* PbZnIn2O6 (space group R3): r²SCAN mean Bader atomic volume of lead 14.1 Å³, mean Bader atomic volume of zinc 9.6 Å³, mean Bader atomic volume of indium 12.0 Å³, mean Bader atomic volume of oxygen 13.0 Å³
* NiSr2Si (space group R3m): r2SCAN+rVV10 mean Bader atomic volume of strontium 35.3 Å³, mean Bader atomic volume of nickel 22.2 Å³, mean Bader atomic volume of silicon 27.3 Å³
* IrHfGe (space group Pnma): r²SCAN mean Bader atomic volume of hafnium 13.3 Å³, mean Bader atomic volume of iridium 20.9 Å³, mean Bader atomic volume of germanium 15.1 Å³
* AgPaSbN (space group P4/nmm): r²SCAN mean Bader atomic volume of protactinium 18.8 Å³, mean Bader atomic volume of silver 19.1 Å³, mean Bader atomic volume of antimony 28.5 Å³, mean Bader atomic volume of nitrogen 11.9 Å³
* GdMgGa (space group P-62m): r²SCAN mean Bader atomic volume of gadolinium 21.1 Å³, mean Bader atomic volume of magnesium 8.2 Å³, mean Bader atomic volume of gallium 39.6 Å³
* Pd3YLa (space group Cmcm): r²SCAN mean Bader atomic volume of lanthanum 22.0 Å³, mean Bader atomic volume of yttrium 15.9 Å³, mean Bader atomic volume of palladium 25.0 Å³
* AgRe2O8 (space group P-1): r2SCAN+rVV10 mean Bader atomic volume of silver 14.7 Å³, mean Bader atomic volume of rhenium 12.0 Å³, mean Bader atomic volume of oxygen 16.8 Å³
* GaRhMg (space group I4mm): r²SCAN mean Bader atomic volume of magnesium 5.6 Å³, mean Bader atomic volume of rhodium 23.0 Å³, mean Bader atomic volume of gallium 17.3 Å³
* T2-Mo5SiB2: r²SCAN mean Bader atomic volume of molybdenum 13.7 Å³, mean Bader atomic volume of silicon 14.1 Å³, mean Bader atomic volume of boron 9.0 Å³
* PtNbSi (space group Pnma): r²SCAN mean Bader atomic volume of niobium 13.9 Å³, mean Bader atomic volume of platinum 20.0 Å³, mean Bader atomic volume of silicon 11.7 Å³
* Zr3Ir2CuZn2Al (space group Amm2): r²SCAN mean Bader atomic volume of zirconium 13.6 Å³, mean Bader atomic volume of iridium 25.6 Å³, mean Bader atomic volume of copper 18.8 Å³, mean Bader atomic volume of zinc 15.4 Å³, mean Bader atomic volume of aluminum 9.8 Å³
* Nb2Cu3O8 (space group P-1): r2SCAN+U mean Bader atomic volume of copper 10.0 Å³, mean Bader atomic volume of niobium 9.9 Å³, mean Bader atomic volume of oxygen 14.0 Å³
* GdKRb2Cl6 (space group Fm-3m): r2SCAN+rVV10 mean Bader atomic volume of rubidium 34.5 Å³, mean Bader atomic volume of potassium 18.4 Å³, mean Bader atomic volume of gadolinium 15.6 Å³, mean Bader atomic volume of chlorine 38.5 Å³
* Y3AgC (space group Pnma): r²SCAN mean Bader atomic volume of yttrium 18.9 Å³, mean Bader atomic volume of silver 38.9 Å³, mean Bader atomic volume of carbon 21.1 Å³
* Sc4BBr5 (space group C2/m): r²SCAN mean Bader atomic volume of scandium 11.7 Å³, mean Bader atomic volume of boron 22.9 Å³, mean Bader atomic volume of bromine 33.2 Å³
* LiBa3SbO6 (space group R-3c): r²SCAN mean Bader atomic volume of lithium 3.7 Å³, mean Bader atomic volume of barium 23.6 Å³, mean Bader atomic volume of antimony 9.0 Å³, mean Bader atomic volume of oxygen 15.6 Å³